Simulation summary

When the (010) surface of C30H28CuN8O6S2 (P-1) (ending in H (out of H2N) over C, HN (out of H2N), C, C, H, C, C, HO2, C, H, N, C, N, C2H3O, C, C2H2, C, H, H, 2 H and 2 C, from the bulk band edges) is calculated with HSE06 hybrid DFT, the electron affinity is 4.6 eV.